MnCo (P4/mmm) by LDA (VWN) -> density of states at the Fermi level 1.379 states/eV per atom, mean Fermi velocity 3.067 10⁵ m/s, spin polarisation near the Fermi level 4.00 %, largest spin moment on one atom 0.465 μB
hexagonal ReTe₂ (P6₃/mmc, hexagonal) by LDA -> density of states at the Fermi level 0.915 states/eV per atom, energy relative to the R3m structure -0.74 meV/atom
SnSi2 (I4/mmm) by PBEsol+SOC -> density of states at the Fermi level 0.472 states/eV per atom
orthorhombic PbBa (Cmcm, orthorhombic) by r2SCAN -> density of states at the Fermi level 0.316 states/eV per atom, mean Fermi velocity 4.047 10⁵ m/s
In2SbBi (P4mm), at 1.5 GPa by PBE+D3(BJ) -> density of states at the Fermi level 0.297 states/eV per atom
tetragonal Pt₂ZrCo₂ (I4/mmm, tetragonal) by r2SCAN -> density of states at the Fermi level 0.579 states/eV per atom, spin polarisation near the Fermi level -35.75 %, largest spin moment on one atom 1.957 μB
niggliite (SnPt), [11-20] axis strained uniaxially by -1% by PBE -> density of states at the Fermi level 0.389 states/eV per atom, mean Fermi velocity 9.492 10⁵ m/s, energy relative to the unstrained cell 0.196 meV/atom, uniaxial stress, positive in tension -0.414 GPa
hexagonal AlBSb₂ (P-6m2, hexagonal) by rVV10 -> density of states at the Fermi level 0.280 states/eV per atom, mean Fermi velocity 3.449 10⁵ m/s